LDA on PBEsol geometries gives hafnium atoms randomly occupying aluminum lattice sites in Al2Cu in I4/mcm, no. 140 (18% of Al sites, equivalent to 11.9 per 100 total lattice sites) an electronic density of states at the Fermi energy, N(E_F) of 0.42 states/(eV atom).
PBEsol on rescaled r2SCAN geometries predicts that a free-standing 0.59 nm thick (001) film of TaAs in I41md (4 atomic layers, unlike faces with the top one Ta-terminated, with 8.4 H atoms/nm² adsorbed in an ordered layer on the top face) (remark: functionals differ widely on its moments) has an electronic density of states D(E_F) per atom of the conducting material of 0.881 states/(eV atom).